DFT results

| Crystal | Symmetry | Functional | Remark | Energy of formation [eV per atom] |
|---|---|---|---|---|
| SeTi$_{3}$ | I$\bar{4}$ | TM | doubtful: it includes the strain energy of another functional's geometry | -0.7 |